Computed values

- single He atom interacting with a free-standing graphene sheet with one C vacancy, in its physisorption well: r2SCAN+rVV10 perpendicular distance to the sheet mid-plane 3.09 angstrom, distance to the centre of the defect measured parallel to the sheet 0.58 angstrom, Bader charge q on the He atom 0.00 e, smallest separation between the guest helium and any carbon atom of the host sheet 3.26 angstrom, largest sheet-atom displacement 0.02 angstrom, total magnetic moment 2 μ_B
- single K atom on free-standing ML 1T-HfS₂ with a top-bottom S vacancy pair at the shortest possible separation, at the transition state for passing through: r2SCAN+rVV10 perpendicular distance from the mid-plane of the sheet 0.80 angstrom, K Bader charge 0.80 e, atomic moment of potassium by Hirshfeld analysis 0.01 μ_B, net spin moment 1 μ_B, closest K–S distance 3.00 angstrom, closest K–Hf distance 3.56 angstrom
- single Ni atom on free-standing ML 1T-HfS₂ with a top-bottom S vacancy pair at the shortest possible separation, at the transition state for passing through: r2SCAN+rVV10 perpendicular distance from the mid-plane of the sheet 0.46 angstrom, Ni Bader charge -0.68 e, closest Ni–Hf distance 2.42 angstrom, deformation energy, E_def, of the 2D sheet 0.20 eV
- isolated Nb atom on a suspended pristine 1T-HfS₂ monolayer, where it lands: r2SCAN+rVV10 (remark: this method missed its lab check) perpendicular distance from the mid-plane of the sheet 2.32 angstrom